{"compound": "Hf₂N₂O", "space_group": "P2₁/m, monoclinic", "system": "Se_N defect (4-fold site), site fraction 1/16", "method": "PBEsol", "remark": "doubtful: two programs disagree under PBEsol", "substitution energy [eV]": 2.17}
{"compound": "(110)-oriented Sc₃BC₃ surface", "space_group": "P4/mmm, tetragonal", "system": "slab thickness = 7.0 Å", "method": "PBEsol", "work function [eV]": 3.79}
{"compound": "KV3O8", "space_group": "P21/m", "system": "Li substituting for K, 1 in 4", "method": "HSE06", "substitution energy [eV]": 0.73}
{"compound": "(101)-oriented GaCa₅ surface", "space_group": "P4/mmm, tetragonal", "system": "slab thickness = 10.9 Å", "method": "PBEsol", "mean distance to the nearest neighbour [Å]": 3.339, "distance between the film's outermost nuclei [Å]": 10.17, "shortest distance between two atoms [Å]": 3.016}
{"compound": "(100)-oriented SnAg₃Ba surface", "space_group": "I4mm, tetragonal", "system": "slab thickness = 9.9 Å", "method": "HSE06", "calculated band gap [eV]": 0.00}
{"compound": "GaBP₂", "space_group": "Pmc2₁, orthorhombic", "system": "As_P defect (site 2 of 2), site fraction 1/16", "method": "r2SCAN", "lattice constant a [Å]": 3.480, "lattice constant b [Å]": 6.193, "lattice constant c [Å]": 5.841, "mean distance from the doped site to its 2 nearest neighbours [Å]": 2.090, "change in volume per atom [%]": 0.823}
{"compound": "(0001)-oriented Cu₃Pd surface", "space_group": "P6₃/mmc, hexagonal", "system": "slab thickness = 8.4 Å", "method": "r2SCAN+D3(BJ)", "remark": "doubtful", "density of states within about 0.2 eV of the Fermi level [states/eV per atom]": 0.333}
{"compound": "Ta3NbSeS11", "space_group": "Pm", "method": "MVS", "calculated band gap [eV]": 0.00}